Simulation summary

Ag4Pr3Sn4 (Immm, no. 71) by DFT (r2SCAN) (remark: metallic, and in good metals electrons carry most of the heat) -> B/G ratio 1.75, compressional wave velocity 4.06 km s⁻¹, transverse elastic wave velocity v_t 2.31 km s⁻¹, mean sound speed 2.57 km s⁻¹, Debye temperature T_D 263 K, minimal lattice thermal conductivity (k_min) 0.57 W/(m·K)